Calculated properties

Q: What does r2SCAN+rVV10 give for tetragonal CuCd₂AlTe₄ (I-42m)?
A: The lattice contribution to the thermal conductivity along a at 300 K (Boltzmann transport, r2SCAN functional) is 4.55 W/(m·K), the lattice contribution to the thermal conductivity along b at 300 K (Boltzmann transport, r2SCAN meta-GGA) is 4.55 W/(m·K), the κ_L along c at 300 K (r2SCAN-BTE) is 3.62 W/(m·K), the phonon MFP at 50% of cumulative κ_L at 300 K from the Boltzmann transport equation with r2SCAN is 95.5 nm, the isotope-pure κ_ph at T = 300 K, averaged over directions (BTE, r2SCAN) is 4.30 W/(m·K) and the r2SCAN BTE 4ph share of heat-carrying phonon scattering at T = 300 K is 18.3 %.

Task: estimate the r2SCAN result for orthorhombic Dy₂ZrS₅ (Pnma).
Answer: lattice contribution to the thermal conductivity along a at 300 K (Boltzmann transport, r2SCAN functional) 2.26 W/(m·K), lattice contribution to the thermal conductivity along b at 300 K (Boltzmann transport, r2SCAN meta-GGA) 3.21 W/(m·K), κ_L along c at 300 K (r2SCAN-BTE) 2.91 W/(m·K), phonon MFP at 50% of cumulative κ_L at 300 K from the Boltzmann transport equation with r2SCAN 44.3 nm, isotope-pure κ_ph at T = 300 K, averaged over directions (BTE, r2SCAN) 2.81 W/(m·K) and r2SCAN BTE 4ph share of heat-carrying phonon scattering at T = 300 K 3.4 %

Task: estimate the r2SCAN result for triclinic Cs₂K₂Cd₃O₅ (P-1).
Answer: lattice contribution to the thermal conductivity along a at 300 K (Boltzmann transport, r2SCAN functional) 0.83 W/(m·K), lattice contribution to the thermal conductivity along b at 300 K (Boltzmann transport, r2SCAN meta-GGA) 0.79 W/(m·K), κ_L along c at 300 K (r2SCAN-BTE) 0.93 W/(m·K), phonon MFP at 50% of cumulative κ_L at 300 K from the Boltzmann transport equation with r2SCAN 16.5 nm, isotope-pure κ_ph at T = 300 K, averaged over directions (BTE, r2SCAN) 0.87 W/(m·K) and r2SCAN BTE 4ph share of heat-carrying phonon scattering at T = 300 K 13.0 %

Q: What does r2SCAN give for orthorhombic calcium tellurate (CaTeO₄) (Pbcn)?
A: The lattice contribution to the thermal conductivity along a at 300 K (Boltzmann transport, r2SCAN functional) is 4.98 W/(m·K), the lattice contribution to the thermal conductivity along b at 300 K (Boltzmann transport, r2SCAN meta-GGA) is 4.24 W/(m·K), the κ_L along c at 300 K (r2SCAN-BTE) is 7.73 W/(m·K), the phonon MFP at 50% of cumulative κ_L at 300 K from the Boltzmann transport equation with r2SCAN is 52.9 nm, the isotope-pure κ_ph at T = 300 K, averaged over directions (BTE, r2SCAN) is 5.72 W/(m·K) and the r2SCAN BTE 4ph share of heat-carrying phonon scattering at T = 300 K is 3.5 %.

Q: What does r2SCAN give for BaGaF5 (P212121)?
A: The lattice contribution to the thermal conductivity along a at 300 K (Boltzmann transport, r2SCAN functional) is 1.20 W/(m·K), the lattice contribution to the thermal conductivity along b at 300 K (Boltzmann transport, r2SCAN meta-GGA) is 1.26 W/(m·K), the κ_L along c at 300 K (r2SCAN-BTE) is 1.31 W/(m·K), the phonon MFP at 50% of cumulative κ_L at 300 K from the Boltzmann transport equation with r2SCAN is 9.4 nm, the isotope-pure κ_ph at T = 300 K, averaged over directions (BTE, r2SCAN) is 1.26 W/(m·K) and the r2SCAN BTE 4ph share of heat-carrying phonon scattering at T = 300 K is 10.6 %.

Task: estimate the r2SCAN result for Ba3Hf2O7 (I4/mmm).
Answer: lattice contribution to the thermal conductivity along a at 300 K (Boltzmann transport, r2SCAN functional) 5.10 W/(m·K), lattice contribution to the thermal conductivity along b at 300 K (Boltzmann transport, r2SCAN meta-GGA) 5.10 W/(m·K), κ_L along c at 300 K (r2SCAN-BTE) 2.67 W/(m·K), phonon MFP at 50% of cumulative κ_L at 300 K from the Boltzmann transport equation with r2SCAN 18.0 nm, isotope-pure κ_ph at T = 300 K, averaged over directions (BTE, r2SCAN) 4.30 W/(m·K) and r2SCAN BTE 4ph share of heat-carrying phonon scattering at T = 300 K 15.0 %

Q: What does r2SCAN give for SrLaTa2O3N3 (P1)?
A: The lattice contribution to the thermal conductivity along a at 300 K (Boltzmann transport, r2SCAN functional) is 2.72 W/(m·K), the lattice contribution to the thermal conductivity along b at 300 K (Boltzmann transport, r2SCAN meta-GGA) is 2.78 W/(m·K), the κ_L along c at 300 K (r2SCAN-BTE) is 2.39 W/(m·K), the phonon MFP at 50% of cumulative κ_L at 300 K from the Boltzmann transport equation with r2SCAN is 3.5 nm, the isotope-pure κ_ph at T = 300 K, averaged over directions (BTE, r2SCAN) is 2.63 W/(m·K) and the r2SCAN BTE 4ph share of heat-carrying phonon scattering at T = 300 K is 13.7 %.

Q: What does r2SCAN give for trigonal SrZn₂P₂ (P-3m1)?
A: The lattice contribution to the thermal conductivity along a at 300 K (Boltzmann transport, r2SCAN functional) is 8.91 W/(m·K), the lattice contribution to the thermal conductivity along b at 300 K (Boltzmann transport, r2SCAN meta-GGA) is 8.91 W/(m·K), the κ_L along c at 300 K (r2SCAN-BTE) is 5.94 W/(m·K), the phonon MFP at 50% of cumulative κ_L at 300 K from the Boltzmann transport equation with r2SCAN is 52.1 nm, the isotope-pure κ_ph at T = 300 K, averaged over directions (BTE, r2SCAN) is 8.33 W/(m·K) and the r2SCAN BTE 4ph share of heat-carrying phonon scattering at T = 300 K is 11.4 %.

Q: What does r2SCAN+rVV10 give for monoclinic ZnIn₂TeS₃ (P2/m)?
A: The lattice contribution to the thermal conductivity along a at 300 K (Boltzmann transport, r2SCAN functional) is 5.17 W/(m·K), the lattice contribution to the thermal conductivity along b at 300 K (Boltzmann transport, r2SCAN meta-GGA) is 6.16 W/(m·K), the κ_L along c at 300 K (r2SCAN-BTE) is 1.56 W/(m·K), the phonon MFP at 50% of cumulative κ_L at 300 K from the Boltzmann transport equation with r2SCAN is 69.9 nm, the isotope-pure κ_ph at T = 300 K, averaged over directions (BTE, r2SCAN) is 4.21 W/(m·K) and the r2SCAN BTE 4ph share of heat-carrying phonon scattering at T = 300 K is 9.1 %.

Experimentally, PbO (phase not stated) has a thermal conductivity of 2.77 W/(m K) (ceramic, 311 K, bulk density 7.98 g/cm3, not fully dense) and a thermal conductivity of 2.77 W/(m K) (ceramic, 311 K, not fully dense, bulk density 7.98 g/cm3, high vacuum apparatus).
Q: What does r2SCAN+rVV10 give for beta-PbO (Pbcm)?
A: The lattice contribution to the thermal conductivity along a at 300 K (Boltzmann transport, r2SCAN functional) is 1.38 W/(m·K), the lattice contribution to the thermal conductivity along b at 300 K (Boltzmann transport, r2SCAN meta-GGA) is 3.46 W/(m·K), the κ_L along c at 300 K (r2SCAN-BTE) is 7.22 W/(m·K), the phonon MFP at 50% of cumulative κ_L at 300 K from the Boltzmann transport equation with r2SCAN is 21.5 nm, the isotope-pure κ_ph at T = 300 K, averaged over directions (BTE, r2SCAN) is 4.03 W/(m·K) and the r2SCAN BTE 4ph share of heat-carrying phonon scattering at T = 300 K is 11.4 %.

When Ga2O3 (β, C2/m) is measured, the thermal conductivity is 21 W/(m K) and the thermal conductivity is 0.2 W/(cm K).
Q: What does r2SCAN give for corundum-type gallia?
A: The lattice contribution to the thermal conductivity along a at 300 K (Boltzmann transport, r2SCAN functional) is 14.18 W/(m·K), the lattice contribution to the thermal conductivity along b at 300 K (Boltzmann transport, r2SCAN meta-GGA) is 14.18 W/(m·K), the κ_L along c at 300 K (r2SCAN-BTE) is 16.97 W/(m·K), the phonon MFP at 50% of cumulative κ_L at 300 K from the Boltzmann transport equation with r2SCAN is 60.3 nm, the isotope-pure κ_ph at T = 300 K, averaged over directions (BTE, r2SCAN) is 15.23 W/(m·K) and the r2SCAN BTE 4ph share of heat-carrying phonon scattering at T = 300 K is 5.0 %.

Task: estimate the r2SCAN result for tetragonal CaCu₂O₄ (I4₁/a).
Answer: lattice contribution to the thermal conductivity along a at 300 K (Boltzmann transport, r2SCAN functional) 15.01 W/(m·K), lattice contribution to the thermal conductivity along b at 300 K (Boltzmann transport, r2SCAN meta-GGA) 15.01 W/(m·K), κ_L along c at 300 K (r2SCAN-BTE) 20.00 W/(m·K), phonon MFP at 50% of cumulative κ_L at 300 K from the Boltzmann transport equation with r2SCAN 60.6 nm, isotope-pure κ_ph at T = 300 K, averaged over directions (BTE, r2SCAN) 16.87 W/(m·K) and r2SCAN BTE 4ph share of heat-carrying phonon scattering at T = 300 K 3.5 %

Task: estimate the r2SCAN result for LiNbO3-type zinc tin trioxide (R3c).
Answer: lattice contribution to the thermal conductivity along a at 300 K (Boltzmann transport, r2SCAN functional) 7.65 W/(m·K), lattice contribution to the thermal conductivity along b at 300 K (Boltzmann transport, r2SCAN meta-GGA) 7.65 W/(m·K), κ_L along c at 300 K (r2SCAN-BTE) 8.73 W/(m·K), phonon MFP at 50% of cumulative κ_L at 300 K from the Boltzmann transport equation with r2SCAN 57.4 nm, isotope-pure κ_ph at T = 300 K, averaged over directions (BTE, r2SCAN) 8.11 W/(m·K) and r2SCAN BTE 4ph share of heat-carrying phonon scattering at T = 300 K 13.0 %

Task: estimate the r2SCAN result for rhombohedral Er₇IrI₁₂ (R-3).
Answer: lattice contribution to the thermal conductivity along a at 300 K (Boltzmann transport, r2SCAN functional) 0.54 W/(m·K), lattice contribution to the thermal conductivity along b at 300 K (Boltzmann transport, r2SCAN meta-GGA) 0.54 W/(m·K), κ_L along c at 300 K (r2SCAN-BTE) 0.65 W/(m·K), phonon MFP at 50% of cumulative κ_L at 300 K from the Boltzmann transport equation with r2SCAN 26.2 nm, isotope-pure κ_ph at T = 300 K, averaged over directions (BTE, r2SCAN) 0.58 W/(m·K) and r2SCAN BTE 4ph share of heat-carrying phonon scattering at T = 300 K 7.0 %

Task: estimate the r2SCAN+rVV10 result for monoclinic Rb₂ZrTe₃ (P2₁/c).
Answer: lattice contribution to the thermal conductivity along a at 300 K (Boltzmann transport, r2SCAN functional) 0.35 W/(m·K), lattice contribution to the thermal conductivity along b at 300 K (Boltzmann transport, r2SCAN meta-GGA) 0.24 W/(m·K), κ_L along c at 300 K (r2SCAN-BTE) 0.61 W/(m·K), phonon MFP at 50% of cumulative κ_L at 300 K from the Boltzmann transport equation with r2SCAN 2.1 nm, isotope-pure κ_ph at T = 300 K, averaged over directions (BTE, r2SCAN) 0.38 W/(m·K) and r2SCAN BTE 4ph share of heat-carrying phonon scattering at T = 300 K 13.8 %

Q: What does r2SCAN give for orthorhombic Mg₂OTe (Pmmn)?
A: The lattice contribution to the thermal conductivity along a at 300 K (Boltzmann transport, r2SCAN functional) is 4.48 W/(m·K), the lattice contribution to the thermal conductivity along b at 300 K (Boltzmann transport, r2SCAN meta-GGA) is 5.89 W/(m·K), the κ_L along c at 300 K (r2SCAN-BTE) is 2.85 W/(m·K), the phonon MFP at 50% of cumulative κ_L at 300 K from the Boltzmann transport equation with r2SCAN is 8.2 nm, the isotope-pure κ_ph at T = 300 K, averaged over directions (BTE, r2SCAN) is 4.49 W/(m·K) and the r2SCAN BTE 4ph share of heat-carrying phonon scattering at T = 300 K is 14.5 %.

Task: estimate the r2SCAN result for cubic Cu₃VS₄ (P-43m).
Answer: lattice contribution to the thermal conductivity along a at 300 K (Boltzmann transport, r2SCAN functional) 8.62 W/(m·K), lattice contribution to the thermal conductivity along b at 300 K (Boltzmann transport, r2SCAN meta-GGA) 8.62 W/(m·K), κ_L along c at 300 K (r2SCAN-BTE) 8.62 W/(m·K), phonon MFP at 50% of cumulative κ_L at 300 K from the Boltzmann transport equation with r2SCAN 115.5 nm, isotope-pure κ_ph at T = 300 K, averaged over directions (BTE, r2SCAN) 8.70 W/(m·K) and r2SCAN BTE 4ph share of heat-carrying phonon scattering at T = 300 K 11.0 %

Experimentally, GaN (P63mc) has a thermal conductivity of 2 W/(cm K) (single crystal, 1e+18 carriers per cm³, in the basal plane, 298 K, n-type, laser flash) and a thermal conductivity of 200 W/(m K) (along c).
Task: estimate the r2SCAN result for wurtzite gallium(III) nitride (P6₃mc).
Answer: lattice contribution to the thermal conductivity along a at 300 K (Boltzmann transport, r2SCAN functional) 229.66 W/(m·K), lattice contribution to the thermal conductivity along b at 300 K (Boltzmann transport, r2SCAN meta-GGA) 229.66 W/(m·K), κ_L along c at 300 K (r2SCAN-BTE) 231.60 W/(m·K), phonon MFP at 50% of cumulative κ_L at 300 K from the Boltzmann transport equation with r2SCAN 356.8 nm, isotope-pure κ_ph at T = 300 K, averaged over directions (BTE, r2SCAN) 314.85 W/(m·K) and r2SCAN BTE 4ph share of heat-carrying phonon scattering at T = 300 K 5.7 %

Task: estimate the r2SCAN result for tetragonal Cu₂GaAlS₄ (I-4).
Answer: lattice contribution to the thermal conductivity along a at 300 K (Boltzmann transport, r2SCAN functional) 8.31 W/(m·K), lattice contribution to the thermal conductivity along b at 300 K (Boltzmann transport, r2SCAN meta-GGA) 8.31 W/(m·K), κ_L along c at 300 K (r2SCAN-BTE) 7.93 W/(m·K), phonon MFP at 50% of cumulative κ_L at 300 K from the Boltzmann transport equation with r2SCAN 289.4 nm, isotope-pure κ_ph at T = 300 K, averaged over directions (BTE, r2SCAN) 8.22 W/(m·K) and r2SCAN BTE 4ph share of heat-carrying phonon scattering at T = 300 K 12.7 %

Task: estimate the r2SCAN result for Ag3TaS4 (P-43m).
Answer: lattice contribution to the thermal conductivity along a at 300 K (Boltzmann transport, r2SCAN functional) 2.18 W/(m·K), lattice contribution to the thermal conductivity along b at 300 K (Boltzmann transport, r2SCAN meta-GGA) 2.18 W/(m·K), κ_L along c at 300 K (r2SCAN-BTE) 2.18 W/(m·K), phonon MFP at 50% of cumulative κ_L at 300 K from the Boltzmann transport equation with r2SCAN 85.3 nm, isotope-pure κ_ph at T = 300 K, averaged over directions (BTE, r2SCAN) 2.18 W/(m·K) and r2SCAN BTE 4ph share of heat-carrying phonon scattering at T = 300 K 35.0 %

Task: estimate the r2SCAN result for monoclinic lanthanum metaborate (LaB₃O₆) (C2/c).
Answer: lattice contribution to the thermal conductivity along a at 300 K (Boltzmann transport, r2SCAN functional) 7.04 W/(m·K), lattice contribution to the thermal conductivity along b at 300 K (Boltzmann transport, r2SCAN meta-GGA) 3.45 W/(m·K), κ_L along c at 300 K (r2SCAN-BTE) 3.48 W/(m·K), phonon MFP at 50% of cumulative κ_L at 300 K from the Boltzmann transport equation with r2SCAN 14.8 nm, isotope-pure κ_ph at T = 300 K, averaged over directions (BTE, r2SCAN) 5.81 W/(m·K) and r2SCAN BTE 4ph share of heat-carrying phonon scattering at T = 300 K 12.8 %

Task: estimate the r2SCAN result for Cu2ZnGeSe2S2 (C2).
Answer: lattice contribution to the thermal conductivity along a at 300 K (Boltzmann transport, r2SCAN functional) 6.47 W/(m·K), lattice contribution to the thermal conductivity along b at 300 K (Boltzmann transport, r2SCAN meta-GGA) 6.40 W/(m·K), κ_L along c at 300 K (r2SCAN-BTE) 6.57 W/(m·K), phonon MFP at 50% of cumulative κ_L at 300 K from the Boltzmann transport equation with r2SCAN 199.4 nm, isotope-pure κ_ph at T = 300 K, averaged over directions (BTE, r2SCAN) 6.53 W/(m·K) and r2SCAN BTE 4ph share of heat-carrying phonon scattering at T = 300 K 13.1 %

Q: What does r2SCAN give for La3YO6 (Ia-3)?
A: The lattice contribution to the thermal conductivity along a at 300 K (Boltzmann transport, r2SCAN functional) is 6.42 W/(m·K), the lattice contribution to the thermal conductivity along b at 300 K (Boltzmann transport, r2SCAN meta-GGA) is 6.42 W/(m·K), the κ_L along c at 300 K (r2SCAN-BTE) is 6.42 W/(m·K), the phonon MFP at 50% of cumulative κ_L at 300 K from the Boltzmann transport equation with r2SCAN is 87.9 nm, the isotope-pure κ_ph at T = 300 K, averaged over directions (BTE, r2SCAN) is 6.42 W/(m·K) and the r2SCAN BTE 4ph share of heat-carrying phonon scattering at T = 300 K is 2.6 %.

Q: What does r2SCAN+rVV10 give for trigonal LaZnGeH (P3m1)?
A: The lattice contribution to the thermal conductivity along a at 300 K (Boltzmann transport, r2SCAN functional) is 10.93 W/(m·K), the lattice contribution to the thermal conductivity along b at 300 K (Boltzmann transport, r2SCAN meta-GGA) is 10.93 W/(m·K), the κ_L along c at 300 K (r2SCAN-BTE) is 7.39 W/(m·K), the phonon MFP at 50% of cumulative κ_L at 300 K from the Boltzmann transport equation with r2SCAN is 48.0 nm, the isotope-pure κ_ph at T = 300 K, averaged over directions (BTE, r2SCAN) is 10.18 W/(m·K) and the r2SCAN BTE 4ph share of heat-carrying phonon scattering at T = 300 K is 8.0 %.

Task: estimate the r2SCAN+rVV10 result for wurtzite-derived magnesium germanium nitride.
Answer: lattice contribution to the thermal conductivity along a at 300 K (Boltzmann transport, r2SCAN functional) 63.30 W/(m·K), lattice contribution to the thermal conductivity along b at 300 K (Boltzmann transport, r2SCAN meta-GGA) 67.07 W/(m·K), κ_L along c at 300 K (r2SCAN-BTE) 68.73 W/(m·K), phonon MFP at 50% of cumulative κ_L at 300 K from the Boltzmann transport equation with r2SCAN 283.2 nm, isotope-pure κ_ph at T = 300 K, averaged over directions (BTE, r2SCAN) 73.42 W/(m·K) and r2SCAN BTE 4ph share of heat-carrying phonon scattering at T = 300 K 1.9 %

Task: estimate the r2SCAN result for orthorhombic Ta₂Ni₃S₈ (Pbam).
Answer: lattice contribution to the thermal conductivity along a at 300 K (Boltzmann transport, r2SCAN functional) 7.09 W/(m·K), lattice contribution to the thermal conductivity along b at 300 K (Boltzmann transport, r2SCAN meta-GGA) 4.72 W/(m·K), κ_L along c at 300 K (r2SCAN-BTE) 37.73 W/(m·K), phonon MFP at 50% of cumulative κ_L at 300 K from the Boltzmann transport equation with r2SCAN 111.1 nm, isotope-pure κ_ph at T = 300 K, averaged over directions (BTE, r2SCAN) 17.17 W/(m·K) and r2SCAN BTE 4ph share of heat-carrying phonon scattering at T = 300 K 3.4 %

Task: estimate the r2SCAN result for triclinic potassium tetrasilicate (K₂Si₄O₉) (P-1).
Answer: lattice contribution to the thermal conductivity along a at 300 K (Boltzmann transport, r2SCAN functional) 2.14 W/(m·K), lattice contribution to the thermal conductivity along b at 300 K (Boltzmann transport, r2SCAN meta-GGA) 0.81 W/(m·K), κ_L along c at 300 K (r2SCAN-BTE) 1.10 W/(m·K), phonon MFP at 50% of cumulative κ_L at 300 K from the Boltzmann transport equation with r2SCAN 1.8 nm, isotope-pure κ_ph at T = 300 K, averaged over directions (BTE, r2SCAN) 1.43 W/(m·K) and r2SCAN BTE 4ph share of heat-carrying phonon scattering at T = 300 K 25.0 %

Task: estimate the r2SCAN+rVV10 result for monoclinic Ag₂HgSnTe₃S (Cm).
Answer: lattice contribution to the thermal conductivity along a at 300 K (Boltzmann transport, r2SCAN functional) 0.38 W/(m·K), lattice contribution to the thermal conductivity along b at 300 K (Boltzmann transport, r2SCAN meta-GGA) 0.41 W/(m·K), κ_L along c at 300 K (r2SCAN-BTE) 0.39 W/(m·K), phonon MFP at 50% of cumulative κ_L at 300 K from the Boltzmann transport equation with r2SCAN 20.4 nm, isotope-pure κ_ph at T = 300 K, averaged over directions (BTE, r2SCAN) 0.39 W/(m·K) and r2SCAN BTE 4ph share of heat-carrying phonon scattering at T = 300 K 38.3 %

Task: estimate the r2SCAN result for orthorhombic Y₃AlSe₆ (Cmc2₁).
Answer: lattice contribution to the thermal conductivity along a at 300 K (Boltzmann transport, r2SCAN functional) 2.34 W/(m·K), lattice contribution to the thermal conductivity along b at 300 K (Boltzmann transport, r2SCAN meta-GGA) 1.65 W/(m·K), κ_L along c at 300 K (r2SCAN-BTE) 2.45 W/(m·K), phonon MFP at 50% of cumulative κ_L at 300 K from the Boltzmann transport equation with r2SCAN 35.4 nm, isotope-pure κ_ph at T = 300 K, averaged over directions (BTE, r2SCAN) 2.17 W/(m·K) and r2SCAN BTE 4ph share of heat-carrying phonon scattering at T = 300 K 5.0 %

Task: estimate the r2SCAN result for tetragonal FeCrTeO₆ (P4₂nm) (remark: without scattering by spins).
Answer: lattice contribution to the thermal conductivity along a at 300 K (Boltzmann transport, r2SCAN functional) 20.32 W/(m·K), lattice contribution to the thermal conductivity along b at 300 K (Boltzmann transport, r2SCAN meta-GGA) 20.32 W/(m·K), κ_L along c at 300 K (r2SCAN-BTE) 21.90 W/(m·K), isotope-pure κ_ph at T = 300 K, averaged over directions (BTE, r2SCAN) 21.20 W/(m·K) and κ_L along the highest-κ direction at 300 K (r2SCAN, BTE) 21.90 W/(m·K)

Task: estimate the r2SCAN+rVV10 result for NdYCl3 (C2/m).
Answer: lattice contribution to the thermal conductivity along a at 300 K (Boltzmann transport, r2SCAN functional) 2.25 W/(m·K), lattice contribution to the thermal conductivity along b at 300 K (Boltzmann transport, r2SCAN meta-GGA) 6.41 W/(m·K), κ_L along c at 300 K (r2SCAN-BTE) 2.31 W/(m·K), phonon MFP at 50% of cumulative κ_L at 300 K from the Boltzmann transport equation with r2SCAN 29.4 nm, isotope-pure κ_ph at T = 300 K, averaged over directions (BTE, r2SCAN) 3.99 W/(m·K) and r2SCAN BTE 4ph share of heat-carrying phonon scattering at T = 300 K 6.3 %

When Al2O3 (R-3c) is measured, the thermal conductivity is 0.3 W/(cm K), or 30 W/(m K) (corundum, in the basal plane, 298 K) and the thermal conductivity is 0.33 W/(cm K) (corundum, along c, 298 K).
Q: What does r2SCAN give for alpha-aluminium oxide (R-3c)?
A: The lattice contribution to the thermal conductivity along a at 300 K (Boltzmann transport, r2SCAN functional) is 34.66 W/(m·K), the lattice contribution to the thermal conductivity along b at 300 K (Boltzmann transport, r2SCAN meta-GGA) is 34.66 W/(m·K), the κ_L along c at 300 K (r2SCAN-BTE) is 38.18 W/(m·K), the phonon MFP at 50% of cumulative κ_L at 300 K from the Boltzmann transport equation with r2SCAN is 49.4 nm, the isotope-pure κ_ph at T = 300 K, averaged over directions (BTE, r2SCAN) is 35.89 W/(m·K) and the r2SCAN BTE 4ph share of heat-carrying phonon scattering at T = 300 K is 3.1 %.